| formula | symmetry | functional | result |
|---|---|---|---|
| La2GaAlO6 | C2/m | r²SCAN | ρ 6.89 g/cm3; decomposition energy ΔEd (compound minus competing phases) 4 meV per atom; atomisation energy per atom 6.42 eV atom⁻¹ |
| tetragonal MnCrO4 | #109 | r²SCAN+U | ρ 5.05 g/cm3; decomposition energy ΔEd (compound minus competing phases) 13 meV per atom; D(EF) 0.11 per eV per atom |